First-principles data

| formula | system | method | remark | result |
|---|---|---|---|---|
| Σ7 (321)[-111] symmetric tilt grain boundary in fcc Cu | - | RPBE | not checked against measurements | work of separation 1.94 J/m² |
| the Σ9 (114)[1-10] symmetric tilt grain boundary in fcc Ir | - | DFT (PBEsol) | not checked against measurements; a lower structure may exist; the work of separation may be too high; may not be converged | work of separation 5.19 J/m² |
| Ti (hcp) bicrystal with a (10-12) symmetric tilt boundary, rotation axis [1-210] | - | RPBE | not checked against measurements | work of separation 3.34 J/m² |
| Σ31 (651)[-111] symmetric tilt grain boundary in diamond-cubic Si | - | HSE06 hybrid DFT | not checked against measurements; may depend on the cell's size | work of separation 2.80 J/m² |
| (50-52) twin in TaN (WC prototype) | - | DFT (PBEsol) | not checked against measurements; a lower structure may exist | work of separation 3.54 J/m² |
| Σ13 (320)[001] symmetric tilt grain boundary in rock-salt ZrN | - | DFT (PBEsol) | not checked against measurements | work of separation 2.47 J/m² |
| the Σ7 (111) twist grain boundary in rock-salt TiN | - | DFT (PBEsol) | not checked against measurements | work of separation 4.65 J/m² |
| the Σ31 (651)[-111] symmetric tilt grain boundary in CsCl-type RhAl | - | r2SCAN meta-GGA | not checked against measurements | work of separation 2.86 J/m² |
| twin boundary on (201) in the C54 phase of TiSi2 | with a the shortest axis and c the longest | RPBE | not checked against measurements | work of separation 2.26 J/m² |
| the Σ59 (7-13)[11-2] symmetric tilt grain boundary in fcc Ag | - | RPBE | not checked against measurements | work of separation 0.91 J/m² |
| Σ33 [1-10](225) symmetrical tilt grain boundary in body-centered cubic tantalum | - | DFT (PBEsol) | not checked against measurements; may depend on the cell's size | work of separation 4.94 J/m² |
| Σ29 (730)[001] symmetric tilt grain boundary in bcc Fe | - | DFT (PBEsol) | not checked against measurements; the boundary has opposed moments; the cleaved cell has opposed moments | work of separation 4.18 J/m² |
| the Σ5 (001) twist grain boundary in CsCl-type NiAl | - | DFT (PBEsol) | not checked against measurements | work of separation 3.95 J/m² |
| Σ = 33 (714) symmetric tilt boundary about the [11-2] axis in fcc Al | - | DFT (PBEsol) | not checked against measurements | work of separation 1.80 J/m² |
| the C11b WSi2(110) / 15.5 O atoms per nm² / C11b WSi2(110) junction | listed from the bottom up, close-packed rows parallel | RPBE | the same calculation in r2SCAN missed its lab check; an idealized interface; the parted faces rebuild; a lower structure may exist | work of separation (at the weakest cut) 1.08 J/m² |
| Σ5 (430)/(100)[001] asymmetric tilt grain boundary in diamond-cubic Ge | - | DFT (PBEsol) | not checked against measurements | work of separation 1.82 J/m² |